DFT results

K2Na2SSe (P4mm), neutral H interstitial, 24-atom cell, from the pure elements by HSE (remark: doubtful: it includes the strain energy of another functional's geometry) → defect formation energy 1.94 eV
ScPtIn2 (No. 12), neutral Pt-on-In antisite (4-fold site), 32-atom supercell, referenced to the pure elements by WC (remark: doubtful: it includes the strain energy of another functional's geometry) → defect formation energy -0.46 eV
TaRuSi (No. 62), (010) surface plane, 3.8-Å-thick slab by r²SCAN → work function 4.68 eV
Zr3SSe3Te2 (P3m1), Nb substituting for Zr (site 3 of 3), 1 in 12 by r2SCAN+D3(BJ) → length of lattice vector a 3.799 Å, lattice parameter c 19.03 Å, ⟨d⟩ from the doped site to its 6 NNs 2.588 Å, lattice volume change on a per-atom basis -1.373 %
HgInPSe (No. 160), (11-20) surface plane, 12.6-Å-thick slab by GGA-PBEsol → specific surface energy 0.42 J m⁻²
ScAlNb2O8 (Cm), neutral O vacancy (site 3 of 8), 36-atom cell by optB88-vdW → net magnetic moment of the simulation cell (spin only) 1.999 μB, max. atomic spin moment ms 1.098 μB
ScRu2CoGa4 (R-3m), Fe substituting for Co, 1 in 4 by DFT-LDA (remark: doubtful: it includes the strain energy of another functional's geometry) → substitution energy E_sub 0.44 eV
Sc7P3 (P63mc), neutral Sc vacancy (site 1 of 3), 40-atom cell, Sc-rich by WC (remark: doubtful: it includes the strain energy of another functional's geometry) → defect formation energy 2.85 eV
VCrFe2 (No. 216) by GGA-PBEsol → DOS near EF (about ±0.4 eV) 1.065 states/eV per atom, spin polarization near the Fermi level 23.76 %, max. atomic spin moment ms 1.832 μB
TiAl2 (No. 194), Mn-for-Ti substitution, 1 of 12 replaced by PET-OMat-S (machine-learned potential) → substitution energy E_sub 1.63 eV
LaSe2 (No. 14), Bi-for-Se substitution (next to 1 Se), 1 of 16 replaced by GGA-PBEsol (remark: doubtful) → net magnetic moment of the simulation cell (spin only) 0.157 μB, max. atomic spin moment ms 0.033 μB
ordered Sn0.5Ge0.5O2 (No. 109), (110) surface plane, 9.2-Å-thick slab by TM → theoretical Eg^dir 2.080 eV
TiSbTe (No. 71), (001) surface plane, 12.9-Å-thick slab by r²SCAN → specific surface energy 1.39 J m⁻²
HfGe2 (No. 180), (0001) surface plane, 7.0-Å-thick slab by HSEsol (remark: doubtful: it includes the strain energy of another functional's geometry) → specific surface energy 1.88 J m⁻²
Sc3PdNi2 (P4/mmm), (110) surface, 8.9 Å film by GGA-PBEsol → specific surface energy 1.40 J m⁻²
Fe3Co3Ni (I4mm), (110) surface, 8.7 Å film by PET-OMat-S (machine-learned potential) → specific surface energy 2.53 J m⁻²